Simulation summary

We ran PBE on AuAg [R-3m] and found that its density of states within about 0.2 eV of the Fermi level is 0.290 states/eV per atom and its mean Fermi velocity is 13.19 10⁵ m/s. When a free-standing 2D crystal of monoclinic Hf₂ZrTaSe₈ [C2/m] (layer count 2) is calculated with PBE+D3(BJ), the density of states within about 0.2 eV of the Fermi level is 0.299 states/eV per atom. We ran AM05 on a free-standing 2D crystal of 2H-tantalum disulfide (1 monolayer) and found that its density of states within about 0.2 eV of the Fermi level is 0.737 states/eV per atom. We ran PBE on cubic LiMg₂Ag(110) [Fm-3m] (film thickness 11.8 Å) and found that its density of states within about 0.2 eV of the Fermi level is 0.482 states/eV per atom. When monoclinic ordered W₀.₆Mo₀.₄ [C2/m] is calculated with r²SCAN, the density of states within about 0.2 eV of the Fermi level is 0.470 states/eV per atom. When WC-type vanadium nitride(11-20) (film thickness 6.8 Å) is calculated with PBE, the density of states within about 0.2 eV of the Fermi level is 0.664 states/eV per atom. We ran PBEsol on the (110) surface of HfZrNbN3 [I4mm] (6.7 Å film) and found that its density of states within about 0.2 eV of the Fermi level is 0.455 states/eV per atom. We ran PBE on monoclinic BaNi₂As₂(010) [C2/m] (film thickness 8.4 Å) and found that its density of states within about 0.2 eV of the Fermi level is 0.721 states/eV per atom. When rhombohedral MnVN₂(11-20) [R-3m] (film thickness 7.2 Å) is calculated with revPBE, the density of states within about 0.2 eV of the Fermi level is 0.645 states/eV per atom, the spin polarisation near the Fermi level is -0.77 % and the largest spin moment on one atom is 3.741 μB. We ran r²SCAN on tetragonal LaNiBP(100) [P4/nmm] (film thickness 12.1 Å) and found that its density of states within about 0.2 eV of the Fermi level is 0.329 states/eV per atom. We ran r²SCAN on hexagonal manganese bismuth(10-10) [P6₃/mmc] (film thickness 3.7 Å) and found that its density of states within about 0.2 eV of the Fermi level is 0.422 states/eV per atom and its largest spin moment on one atom is 3.850 μB. When L12 TiZn₃(111) (film thickness 4.5 Å) is calculated with PBE (remark: doubtful), the density of states within about 0.2 eV of the Fermi level is 0.659 states/eV per atom. When monoclinic Nb₃Co₈(100) [C2/m] (film thickness 8.0 Å) is calculated with PBE, the density of states within about 0.2 eV of the Fermi level is 1.250 states/eV per atom, the spin polarisation near the Fermi level is -43.02 % and the largest spin moment on one atom is 1.518 μB. We ran PBEsol on the (11-20) surface of YGa2 [P6/mmm] (12.7 Å film) and found that its density of states within about 0.2 eV of the Fermi level is 0.645 states/eV per atom. We ran r²SCAN+rVV10 on orthorhombic TiW [Cmmm] and found that its density of states within about 0.2 eV of the Fermi level is 1.272 states/eV per atom and its mean Fermi velocity is 4.264 10⁵ m/s. We ran PBEsol on SnSi2Ge3 [P3m1] (remark: doubtful) and found that its density of states within about 0.2 eV of the Fermi level is 0.056 states/eV per atom. When the (001) surface of Ni3Al4 [C2/m] (4.5 Å film) is calculated with LDA, the density of states within about 0.2 eV of the Fermi level is 0.578 states/eV per atom. We ran PBE on the (110) surface of B2 NiAl [Pm-3m] (12.0 Å film) (remark: doubtful: the k-mesh, or the interpolation on it, may be too coarse) and found that its density of states within about 0.2 eV of the Fermi level is 0.449 states/eV per atom. When a sheet of SnCuO2 [P4mm] (2 layers) is calculated with LDA (remark: doubtful), the density of states within about 0.2 eV of the Fermi level is 0.424 states/eV per atom. When monoclinic silver(II) fluoride [P2₁/c] is calculated with PBE+D3(BJ), the density of states within about 0.2 eV of the Fermi level is 0.517 states/eV per atom. We ran PBEsol on monoclinic Mo₂CoS₄(100) [C2/m] (film thickness 11.0 Å) and found that its density of states within about 0.2 eV of the Fermi level is 0.581 states/eV per atom. We ran r²SCAN on the (001) surface of Ta3Ge5Si [C2] (20.1 Å film) and found that its density of states within about 0.2 eV of the Fermi level is 0.531 states/eV per atom. We ran LDA on ruthenium(0001) (film thickness 8.6 Å) and found that its density of states within about 0.2 eV of the Fermi level is 1.265 states/eV per atom. We ran PBE on rhombohedral Ti₂NO(11-20) [R-3m] (film thickness 4.5 Å) and found that its density of states within about 0.2 eV of the Fermi level is 0.786 states/eV per atom.